DFT-r2SCAN predicts that Cu$_2$MnZn [Fm-3m, cubic] has a mean Bader charge on manganese atoms of 0.64 e, a mean Bader charge on copper atoms of -0.36 e and a mean Bader charge on zinc atoms of 0.08 e.